DFT results

MoSi2 (Pnma), Re_Mo, 25% Re-doped by HSE06 hybrid DFT => density of states within about 0.4 eV of the Fermi energy 0.146 states/eV per atom
(100) Ag2CuSbTe4 surface (I-42m), 6.2 Å thin film by DFT (PBEsol) => WF 4.98 eV
(11-20) CaPtAs surface (P-6m2), 4.2 Å thin film by DFT (PBEsol) => surface energy σ 0.91 J/m^2
MnPdPtO6 (P312) by DFT-LDA => largest on-site spin moment 2.557 μ_B